Calculated properties

[r²SCAN+rVV10] tetragonal CuInSe2(101) covered by tetragonal GeO2(100), lattice match 2: work of separation = 0.317 J/m², shortest distance across = 2.26 Å, interface dipole = 0.640 eV